According to PET-OMat-S (machine-learned potential), Sr2BN2Br [R-3m, no. 166] ((0001)-plane biaxial strain: -2%) has a V/N of 21.7 Å³/atom.
At the GGA-PBE level, CeNi4Cd [F-43m, no. 216] (uniaxial strain ∥ [001]: -0.75%) shows a crystallographic density Dx of 9.109 g/cc, an average nearest-neighbor distance of 2.627 angstrom, a shortest Cd–neighbor distance in the first coordination shell of 2.919 angstrom, a distance from cadmium to the furthest atom in its first coordination sphere of 3.067 angstrom and an average strain perpendicular to the loading direction of 0.278 %.
At the PET-OMAD-S (machine-learned potential) level, ordered Sc0.8Al0.2N [C2/m, no. 12] shows a minimum optical phonon frequency ω_min at the Γ point (imaginary modes negative) of 192.8 cm-1.
At the MACE-MPA-0 (machine-learned potential) level, W4N3 [I4/mmm, no. 139] shows a V/N of 11.0 Å³/atom.
At the GGA-PBE level, ScTaSbP [P-6m2] (remark: doubtful: it includes the strain energy of another functional's geometry) shows a ΔEf of -0.80 eV atom⁻¹.
At the GGA-PBE level, SrHF [F-43m] (-1.5% biaxial strain in the (001) plane) shows a computed lowest direct bandgap of 4.688 eV.
According to GGA-PBEsol, Fe4PtNi3 [I4/mmm, no. 139] has a ΔEf of -0.08 eV atom⁻¹.
At the GGA-PBEsol level, HfMoSi [Pnma, no. 62] (+3.38% [100]/[010] shear strain) shows a D(E) averaged from about 0.4 eV below to about 0.4 eV above EF of 0.439 states/eV per atom, a total energy per atom referenced to zero strain of 8.335 meV atom⁻¹ and a shearing stress (τ) of 4.892 GPa.